Crystal  Symmetry  Theory  Theoretical specific capacity for lithium insertion [mAh/g]
GeV2O6  P-1  derived from the filling of voids (a learned potential's choice of filling)  97